Within HSE06 hybrid DFT, a neutral Y antisite on the Al site (12-fold site) in YMn₂Al₅ in I4/mmm, #139 (supercell of 32 atoms) (remark: doubtful) is found to have a total spin moment ms of the cell of 28.12 μB.
Sb substituting for Al (15-fold site) in Fe3Al2Si3 in P-1 (1 in 8) was studied in r2SCAN meta-GGA (remark: doubtful), where its total spin moment ms of the cell equals 2 μB and its maximum local spin moment equals 1.026 μB.
Pt on the Ge site in orthorhombic CuGeO₃ (site fraction 1/8) was studied in r²SCAN+rVV10 (remark: not the ground state), where its total spin moment ms of the cell equals 8 μB and its maximum local spin moment equals 0.707 μB.
Within r²SCAN+rVV10, In on the Ni site in Rb₂CdNiF₆ in Fm-3m, #225 (site fraction 1/4) (remark: not the ground state; doubtful: the moment doesn't fit the electron count, so bands are partly filled on this k-mesh) is found to have a total spin moment ms of the cell of 5.519 μB and a maximum local spin moment of 1.676 μB.
Within r²SCAN+rVV10, Sb on the Bi site in double perovskite Bi₂MnNiO₆ in P2₁/c, #14 (site fraction 1/8) is found to have a total spin moment ms of the cell of 20 μB and a maximum local spin moment of 2.727 μB.
Au on the Si site in orthorhombic ZnSiN₂ in Pna2₁, #33 (site fraction 1/8) was studied in DFT-LDA, where its total spin moment ms of the cell equals 2.977 μB and its maximum local spin moment equals 0.762 μB.
Within rVV10, Cd substituting for In in InGaSe2 in Pmma (1 in 8) (remark: doubtful: the moment doesn't fit the electron count, so bands are partly filled on this k-mesh) is found to have a total spin moment ms of the cell of 0.554 μB and a maximum local spin moment of 0.037 μB.
Within r²SCAN+rVV10, Au substituting for Zn in AgZn2AlS4 in I-42m (1 in 8) is found to have a total spin moment ms of the cell of 1 μB and a maximum local spin moment of 0.226 μB.